Simulation summary

CsKAlF₅ in Pmmm by r²SCAN => density 3.34 g/cm³, energy above competing phases 16 meV/atom, cohesive energy 4.71 eV/atom
elpasolite-type Cs₂AgInF₆ by r²SCAN => density 5.39 g/cm³, energy above competing phases -56 meV/atom, cohesive energy 3.83 eV/atom
Ti₃MoC₂Se₂ in P3m1 by GGA-PBE => density 6.43 g/cm³, energy above competing phases 63 meV/atom, cohesive energy 6.22 eV/atom, states at Fermi level 0.57 per eV per atom
Cs3TaTe5 in P63/m by r²SCAN+rVV10 => density 5.65 g/cm³, energy above competing phases 36 meV/atom, cohesive energy 3.47 eV/atom, states at Fermi level 0.47 per eV per atom